Calculated properties

tetragonal Pt₅SnP (P4/mmm) was studied in PBEsol, where its mean density of states in a window of roughly ±0.2 eV centred on EF equals 0.359 states/eV per atom.
L12 TiPd3 (Pm-3m) (+1.5% biaxial strain in the (111) plane, other dimensions held) was studied in HISS (remark: doubtful: the average over energy may be far from the value at the Fermi level itself, and can even change the other way), where its mean density of states in a window of roughly ±0.2 eV centred on EF equals 0.316 states/eV per atom.
cubic ScZrRuCu (F-43m) was studied in revTPSS, where its mean density of states in a window of roughly ±0.2 eV centred on EF equals 0.658 states/eV per atom.
Within HSE06, hexagonal Ti₂RhPtGa₂ (P-6m2) is found to have a mean density of states in a window of roughly ±0.2 eV centred on EF of 0.388 states/eV per atom.